Calculated properties

RbLuF4 (Pmma) / HSE06 / calculated lowest direct bandgap: 8.09 eV
Ag2ZnSnS4 (Pm) / HSE06 / calculated lowest direct bandgap: 1.43 eV